Computed values

| Formula | Case | Method | Remark | Result |
|---|---|---|---|---|
| F-43m phase of BP with Be-for-B substitution at 3.12% of the B positions (doping level 1.3×10²¹ cm⁻³) | periodic array of neutral dopants, at the undoped r2SCAN lattice, no spin-orbit coupling | r2SCAN | the same calculation in HSE06 missed its lab check | calculated ΔE_g (undoped host, same hole density, jellium background) 0.020 eV; conductivity effective mass of the undoped host with an equal hole concentration in jellium 0.417 m_0; unscreened plasma energy of the undoped host at the same hole concentration with a jellium background 2.11 eV |
| Zn-site-doped InGaZnO4 (R3m, La/(La + Zn) = 6.25 at.%, N_La = 7.7×10²⁰ cm⁻³) | crystal with Ga and Zn in separate layers, periodic array of neutral dopants, at the undoped r2SCAN lattice, no spin-orbit coupling | r2SCAN | the same calculation in HSE06 missed its lab check | calculated shift in band-gap energy when the undoped host is given as many electrons, balanced by a uniform positive background charge -0.001 eV; shift of the absorption edge to higher energy in the dopant-free host with the same number of extra electrons in jellium 1.007 eV; electron optical effective mass (undoped host, same electron concentration, jellium background) 0.390 m_0; bare plasma frequency ω_p of the dopant-free host with equally many electrons in jellium 1.65 eV |
| In-substituted Zn2SnO4 (P4122) (3.12% Zn-site substitution, [In] = 7.7×10²⁰ cm⁻³) | periodic array of neutral dopants, site beside 6 O, at the undoped r2SCAN lattice, site symmetry 2, no spin-orbit coupling | TASK on r2SCAN geometries | the same calculation in HSE06 missed its lab check; another form is close in energy, and other methods may prefer it | calculated shift in band-gap energy when the undoped host is given as many electrons, balanced by a uniform positive background charge -0.028 eV; shift of the absorption edge to higher energy in the dopant-free host with the same number of extra electrons in jellium 0.858 eV; electron optical effective mass (undoped host, same electron concentration, jellium background) 0.414 m_0; bare plasma frequency ω_p of the dopant-free host with equally many electrons in jellium 1.60 eV |
| F-43m phase of BAs with Be-for-B substitution at 3.12% of the B positions (doping level 1.1×10²¹ cm⁻³) | periodic array of neutral dopants, at the undoped r2SCAN lattice, no spin-orbit coupling | r2SCAN | the same calculation in HSE06 missed its lab check | calculated ΔE_g (undoped host, same hole density, jellium background) 0.019 eV; conductivity effective mass of the undoped host with an equal hole concentration in jellium 0.348 m_0; unscreened plasma energy of the undoped host at the same hole concentration with a jellium background 2.13 eV |